We ran LDA on Ti4IrNi3 (R-3m) (remark: doubtful: it includes the strain energy of another functional's geometry) and found that its ΔE_f is -0.51 eV/atom. When NbZn2Ge (P4/mmm) is calculated with PET-MAD-S 1.6 (machine-learned potential), the bulk modulus K is 122 GPa. We ran HSE12s on ordered CdS0.5Se0.5 (R-3m) (+1.5% shear strain between [1-100] and [11-20]) and found that its theoretical energy gap is 0.68 eV. We ran rev-vdW-DF2 on 2H-vanadium disulfide and found that its volume per atom is 17.0 Å³/atom.